First-principles data

Task: estimate the r²SCAN+rVV10, from the Fermi surface result for LiZr2S4 (lithium zirconium sulfide) (space group Fd-3m).
Answer: average plasma frequency 2.61 eV